{"formula": "Pt (platinum)", "sg": "Fm-3m", "case": "surface step with line direction [010] on the (100) plane, no reconstruction, monolayer-high", "xc": "LDA on rescaled PBEsol geometries", "remark": "the same calculation in r2SCAN+rVV10 missed its lab check", "E_step per unit length (extrapolated to L → ∞ from terrace widths L = 5.9–13.7 Å) [meV/Å]": 64.8}
{"formula": "Ni", "sg": "Fm-3m", "case": "step along [011] on the (100) surface, unreconstructed, one layer high", "xc": "LDA on rescaled PBEsol geometries", "remark": "the same calculation in r2SCAN+rVV10 missed its lab check", "E_step per unit length (extrapolated to L → ∞ from terrace widths L = 3.7–13.5 Å) [meV/Å]": 89.4}
{"formula": "W", "sg": "Im-3m", "case": "step along [0-11] (that of faces tilted towards (100)) on the (211) surface, unreconstructed, one layer high", "xc": "r²SCAN+rVV10 on rescaled PBEsol geometries", "remark": "this method missed its lab check; run without spin, though a magnetic state lies lower; depends on the convention for the terraces' area, here their perpendicular projection", "E_step per unit length (extrapolated to L → ∞ from terrace widths L = 4.6–15.5 Å) [meV/Å]": 164.8}